We ran r²SCAN on a free-standing 0.62 nm thick (111) film of Cu (space group Fm-3m) (3 atomic layers, with 9 F atoms/nm² adsorbed in an ordered layer on the top face) and found that its vertical distance of fluorine above the slab's uppermost atom is 1.32 angstrom and its shortest F–Cu adsorbate–substrate distance is 1.96 angstrom.

We ran transition-state theory on r2SCAN+rVV10 on one Kr atom in a-SiBCN containing 8 at.% H (Si28B24N54C8H10 cell) (remark: not checked against measurements; the glass is a bond-switching model; uncertain by an order of magnitude or more; a real film may be far more permeable) and found that its lg P at 200 °C (permeability P in mol/(m·s·Pa), dilute permeant, median over 5 cells) is -38.1 and its lg P at 400 °C (permeability P in mol/(m·s·Pa), dilute permeant, median over 5 cells) is -31.0.

We ran ωB97X-D3(BJ) on gaseous Al(tBu)Cl2⁺ (doublet, cation of: (tert-butyl)dichloroaluminium) and found that its distance between the central Al atom and a coordinating C atom is 2.140 angstrom, its distance between the central Al atom and a coordinating Cl atom is 2.036 angstrom, its smallest angle between Al–C and Al–Cl bonds at the same Al atom is 113 degrees, its maximum bond angle θ(C-Al-Cl) is 114 degrees and its Cl–Al–Cl valence angle is 133 degrees.

When the surface reaction Mo(CH2CHCHCH2)2(CH2CHCCH2)_ads → Mo(CH2CHCHCH2)2_ads + CH2CHCCH2_ads over Mo(110) is calculated with harmonic transition-state theory on RPBE//rev-vdW-DF2 (remark: only an estimate, as no saddle converged; further bonds break past the saddle), the log10(kf/s⁻¹) at 200 °C is 8.2, the log10(kf/s⁻¹) at 300 °C is 8.9, the log10(kf/s⁻¹) at 400 °C is 9.4 and the log10(k_rev/s⁻¹) at 300 °C, per site at unit coverages is -0.1.

We ran r²SCAN on P substituting for Al at the metastable form of the coincidence interface of IrAl(110) with O-terminated α-quartz SiO2(0001) (substituting for Al on the interface plane, one solute atom per 1.27 nm², matched at 10:6 surface cells, rotated by 0°, SiO2 strained by 1.4% and -0.6%) (remark: not checked against measurements; an idealized interface, with no sites tried inside the SiO2; the partner has distorted; the clean interface may be only metastable; the host has moments that may be an artifact) and found that its energy change on moving the solute from a substitutional site in bulk IrAl to the segregation site is -2.27 eV.

We ran r2SCAN+rVV10//rev-vdW-DF2 on an atomic N adlayer on the Mo/Si-terminated (110) surface of tetragonal MoSi2 (1.25 nm² of surface per periodic cell) (remark: not checked against measurements; the surface itself rearranges; may be far too high, as forms that rebuild the surface were set aside) and found that its adlayer formation energy per adsorbate at 12.0/nm², with gas-phase N2 as the reference state is -0.58 eV, its adlayer formation energy per adsorbate at 13.6/nm², with gas-phase N2 as the reference state is -0.46 eV and its adlayer formation energy per adsorbate at 16.8/nm², with gas-phase N2 as the reference state is -0.19 eV.

We ran r²SCAN on the 180° domain wall parallel to (10-10) in ZnSe (wurtzite, P6_3mc) (IDB* model of the zigzag inversion domain boundary, ε11 = ε22 = +3% (3 = polar axis)) (remark: not checked against measurements) and found that its EDW is 102.2 mJ/m², its energy barrier for domain-wall motion by one step, per unit area is 196.8 mJ/m² and its polarization difference across the domain wall is 108.8 μC/cm2.

When the H_i–N_i center in c-silicon (charge 0, atom: Si with 4 Si at 2.32 to 2.37 Å, 3.1 Å from the defect) is calculated with r2SCAN ΔSCF (remark: such values missed their lab check; one k-point can split like atoms by about 0.3 eV; the frozen core may make Si's shifts 10 to 20% too large), the Si 2p core-level binding energy shift from the defect-free crystal is -0.22 eV, the Si 2p BE shift due to initial-state effects, relative to the perfect lattice is -0.21 eV and the final-state term of the Si 2p CLS (referenced to the defect-free bulk) is -0.01 eV.

When (Al, F) co-doped rutile TiO2 with 1 Al replacing Ti and 1 F replacing O in 8 formula units (lowest-energy configuration found, (110) film under -2% biaxial strain, space group Cm, ideal rutile axes with a ≤ b, single domain at 0 K and constant strain) is calculated with LDA (remark: the same calculation in r2SCAN+rVV10 missed its lab check; the cell is polar, so this may be a frozen ferroelectric's response; undoped rutile TiO2 comes out much too soft), the isotropic average of the static dielectric tensor is 55.5, the static out-of-plane permittivity is 80.7, the εs along a is 57.9, the static relative permittivity along the b axis is 57.9 and the c-axis static dielectric constant is 50.7.

We ran HSE06 on wurtzite Al0.75Sc0.25N with 33.3% Ga on the cation sublattice (σ = 0, single SQS configuration, Al20Ga16Sc12N48) and found that its static dielectric constant perpendicular to c at fixed strain is 9.41 and its clamped static relative permittivity along the c axis is 11.82.

We ran HSE06 on HfO2:Yb (Pca2₁, 6.25% cation-site substitution, 1.56% of O sites vacant for charge balance) (cell and ions relaxed to zero stress, single Hf30Yb2O63 SQS cell, single-domain state, 1 along the long axis, 3 along P measured from the fluorite phase) (remark: not checked against measurements) and found that its C11 is 364 GPa, its C22 is 405 GPa, its C33 is 404 GPa, its C23 is 131 GPa, its C13 is 107 GPa and its C12 is 142 GPa.

When an O vacancy (charge +1; the missing O was bonded to 2 Ga and 2 Zn; nearest metals Ga at 2.2 Å, Ga at 2.3 Å, Zn at 2.4 Å, Zn at 2.6 Å and Ga at 3.5 Å) in amorphous Ga-Zn oxide (Ga:Zn = 2:1) is calculated with HSE06 on r2SCAN geometries (remark: not checked against measurements; a learned potential made the glass; this form is never the stable one in HSE06), the standard deviation σ of the entire In, Ga and H hyperfine pattern in ESR is 89.2 mT, the rms width of the whole ESR spectrum from In, Ga and H hyperfine coupling with the dominant nucleus omitted is 2.3 mT and the participation ratio (PR) of the spin density as a fraction of a roughly 170-atom cell is 0.029.

When the CsCl-type NiAl(110) / Al-terminated θ-CuAl2(110) junction (bottom-up layer order, 7:4 surface-cell ratio, up to 2.6% applied strain, close-packed rows parallel) is calculated with LAK + Landauer transport (remark: the same calculation in r2SCAN missed its lab check on sharp joins of pure metals; an idealized interface; may not be converged; a lower structure may exist), the RA is 0.988 fΩ m², the ⟨R⟩ for electrons incident from the bottom NiAl is 52.8 %, the mean electron reflection probability for incidence from the upper CuAl2 is 43.2 % and the conductance per area from the Landauer formula is 0.4859 ×10¹⁵ S/m².

We ran PBE0-D3(BJ) on the gas-phase reaction TiMe4 + HF → TiMe3F + CH4 and found that its imaginary frequency of the transition state (absolute value) is 93 cm⁻¹, its breaking F-H bond length in the transition state is 0.997 angstrom, its breaking Ti-C bond length in the transition state is 2.190 angstrom, its transition-state C-H bond length (bond being formed) is 1.650 angstrom and its transition-state Ti-F bond length (bond being formed) is 2.310 angstrom.

We ran PBEsol ΔSCF on HSE06 geometries on an Al atom (bonded to 4 O at 1.73 to 1.96 Å; 2.2 Å from the defect's centre; 1.7 Å into the amorphous Al2O3 from the interface) at an O vacancy (charge +2; 3.3 Å into the amorphous Al2O3 from the interface) in a stack of Al2O3 on the cation-terminated (001) face of In0.5Ga0.5As (remark: atoms' shifts narrowly missed their lab check; one small model of the interface; the alloy is an ordered stand-in; the frozen core made Al's shifts 12% off in test molecules) and found that its Al 2p BE shift vs. the same atom without the defect is 0.81 eV, its initial-state part of the defect-induced Al 2p BE shift (same atom, with vs. without the defect) is 0.94 eV and its Al 2p chemical shift due to final-state effects, relative to the same atom in the defect-free system is -0.13 eV.

When the gas-phase reaction InH2Br → InH2 + Br is calculated with ωB97M(2)//PBE0-D3(BJ) (remark: not checked against measurements), the DH_298 (bond dissociation enthalpy) is 361.6 kJ/mol.

We ran r²SCAN on the Na_Si defect in alpha-quartz silica (space group P3_221) and found that its minimum Na–O interatomic distance in charge state +3 is 2.20 angstrom, its distance of the Na atom from the lattice site, charge +3 is 2.35 angstrom, its minimum Na–O interatomic distance in charge state +1 is 2.35 angstrom, its distance of the Na atom from the lattice site, charge +1 is 1.99 angstrom, its minimum Na–O interatomic distance in charge state 0 is 2.23 angstrom and its distance of the Na atom from the lattice site, charge 0 is 1.73 angstrom.

We ran PBEsol + dilute-defect thermodynamics on the Cu_Al defect in monoclinic CuAl (space group C2/m) (2d Wyckoff site of Al, cell setting with β = 125°) (remark: not checked against measurements) and found that its effective E_f of the defect in stoichiometric material at low T is 0.42 eV.

When calcium on a gallium site at an I2-type (0001) stacking fault in hexagonal gallium nitride (space group P6_3mc) (in the q = -1 charge state) is calculated with PBEsol on r2SCAN geometries (remark: not checked against measurements), the dopant segregation energy at the site closest to the fault plane, taken from the side of the polar fault with the lower dopant energy, negative values meaning segregation is favored is 0.239 eV and the dopant segregation energy at the most favorable site near the fault, taken from the side of the polar fault with the lower dopant energy, negative values meaning segregation is favored is 0.163 eV.

When loss of one H atom from adsorbed CH3OH to the surface, forming CH2OH* and H*, on Si-terminated TiSi2 (C54) (111) is calculated with harmonic transition-state theory on rev-vdW-DF2 (remark: this method missed its lab check on barriers), the log10(kf/s⁻¹) at 200 °C is -0.8, the log10(kf/s⁻¹) at 300 °C is 1.4, the log10(kf/s⁻¹) at 400 °C is 3.1, the log10(k_rev/s⁻¹) at 300 °C, per site at unit coverages is 2.7 and the base-10 logarithm of the reactive sticking coefficient at 300 °C is -11.2.

We ran optB88-vdW//r2SCAN+rVV10 on the reaction [S]* + Mo(C6H6)2 → [S]Mo(C6H6)* + C6H6 at a full inhibitor layer of butanethiol (bound by BuSH → C4H9* + S* + ½ H2; 2.7 per nm²) on pristine W(110) (cell footprint 1.48 nm²) (remark: not checked against measurements; a structure isn't fully relaxed) and found that its reaction energy from the separated reactants to the separated products is 1.15 eV.

We ran LAK + Boltzmann transport with a constant mean free path on NbNi3 (space group Pmmn) (r2SCAN structure, axes a < c < b) (remark: not checked against measurements) and found that its transverse orbital magnetoresistance Δρ/ρ at Bλ = 100 T nm (averaged over three axes) is 0.99 %, its transverse orbital magnetoresistance Δρ/ρ at Bλ = 1000 T nm (averaged over three axes) is 32 %, its ordinary (orbital) longitudinal magnetoresistance averaged over three axes at a field–mean-free-path product of 100 T nm is 0.42 % and its ordinary (orbital) longitudinal magnetoresistance averaged over three axes at a field–mean-free-path product of 1000 T nm is 11 %.

When an intermediate of the gas-phase ligand exchange MoH2Cp2 + Al(CH3)3 → MoH2(CH3)Cp + Al(CH3)2Cp (singlet, with both the old and the new bonds) is calculated with ωB97X-D3(BJ), the entropy with respect to the infinitely separated reactants (298 K, 1 bar) is -173.5 J/(mol K), the r_Mo–Al (extra reactant–reactant bond) is 2.92 angstrom, the Mayer bond order for the additional inter-reactant Mo-Al bond is 0.20 and the q_Hirshfeld (first reactant fragment) is 0.14 e.

We ran CCSD(T)//PBE0-D3(BJ) on the gas-phase reaction GaMe2(SiH3) → GaMe2 + SiH3 (remark: not checked against measurements) and found that its DH_298 (bond dissociation enthalpy) is 290.4 kJ/mol.